Computed values

MgCd3Cu6Ga2 (P3m1) was studied in r2SCAN+D4 (remark: doubtful: it includes the strain energy of another functional's geometry), where its energy of mixing from Mg2Cu3Ga and Cd2Cu3Ga in the P63/mmc structure equals -6.453 meV/atom.